DFT results

PBEsol+D3(BJ) gives the (11-20) surface of BaSrTe2 (R3m) (9.4 Å film) an electron affinity of 1.93 eV.
DFT (r2SCAN) gives a (11-20)-oriented surface of ordered Cd0.75Zn0.25S (R3m, #160) (10.1 Å thick film) an electron affinity of 4.09 eV.
DFT-PBEsol gives a (11-20) thin film of ordered Cs0.8K0.2H (film thickness ~9 Å, plane indexed on the ordered lattice, Li replacing the outermost Cs atoms) an electron affinity of 0.95 eV.
DFT (r2SCAN) predicts that a (11-20)-oriented surface of BaCoF6 (R-3m, #166) (7.3 Å thick film) has an electron affinity of 7.82 eV.